First-principles data

We ran DFT-LDA on hexagonal Zr$_{12}$MnCoTe$_{4}$ (space group P$\bar{6}$2m, #189) (+3% (0001) biaxial strain) and found that its a is 7.910 Å, its unit-cell parameter c is 6.911 Å, its mass density is 7.622 g/cm³, its mean NN distance is 2.786 Å, its minimum distance from Mn to its nearest neighbors is 2.560 Å and its longest Mn–neighbour distance in the first coordination sphere is 2.560 Å. When monoclinic YInGa$_{4}$Al$_{2}$N$_{8}$ (space group Pm, #6) (uniaxial strain ∥ [100]: -1.2%) is calculated with DFT (PBEsol), the a is 5.632 Å, the length of lattice vector b is 3.278 Å, the unit-cell parameter c is 10.66 Å, the mass density is 5.474 g/cm³, the mean NN distance is 1.941 Å and the minimum distance from Y to its nearest neighbors is 2.118 Å. When ZnCl2 (phase not stated) at ambient pressure is measured, the density is 2.907 g/cm³ (298 K). We ran PBE+D3(BJ) on rhombohedral zinc dichloride (space group R$\bar{3}$m, #166) (pressure: 1 GPa) and found that its a is 3.532 Å, its unit-cell parameter c is 17.03 Å, its mass density is 3.690 g/cm³, its mean NN distance is 2.458 Å, its minimum distance from Zn to its nearest neighbors is 2.458 Å and its longest Zn–neighbour distance in the first coordination sphere is 2.458 Å. We ran DFT (PBEsol) on triclinic Te$_{5}$Se$_{7}$ (space group P1, #1) (-1% (001) biaxial strain) and found that its a is 5.452 Å, its length of lattice vector b is 8.122 Å, its unit-cell parameter c is 8.364 Å, its mass density is 6.106 g/cm³, its mean NN distance is 2.560 Å and its minimum distance from Se to its nearest neighbors is 2.460 Å. When monoclinic Pb$_{2}$ScTaS$_{6}$ (space group C2/m, #12) (uniaxial strain ∥ [100]: -0.5%) is calculated with DFT (PBE), the a is 11.73 Å, the length of lattice vector b is 6.929 Å, the unit-cell parameter c is 6.977 Å, the mass density is 5.980 g/cm³, the mean NN distance is 2.553 Å and the minimum distance from S to its nearest neighbors is 2.426 Å. We ran DFT (PBEsol) on PtSeTe (space group P3m1) and found that its a is 3.915 Å, its unit-cell parameter c is 4.934 Å, its mass density is 10.18 g/cm³, its mean NN distance is 2.599 Å, its minimum distance from Te to its nearest neighbors is 2.646 Å and its longest Te–neighbour distance in the first coordination sphere is 2.646 Å. We ran DFT (PBE) on InBP2 (space group R3m) (-1.2% biaxial strain in the (0001) plane) and found that its a is 3.637 Å, its unit-cell parameter c is 19.01 Å, its mass density is 4.290 g/cm³, its mean NN distance is 2.129 Å, its minimum distance from P to its nearest neighbors is 1.943 Å and its longest P–neighbour distance in the first coordination sphere is 2.185 Å. We ran r2SCAN meta-GGA on triclinic SnSiGe$_{2}$O$_{8}$ (space group P$\bar{1}$, #2) (+0.5% (001) biaxial strain) and found that its a is 4.483 Å, its length of lattice vector b is 5.320 Å, its unit-cell parameter c is 5.285 Å, its mass density is 6.021 g/cm³, its mean NN distance is 1.845 Å and its minimum distance from Si to its nearest neighbors is 1.788 Å.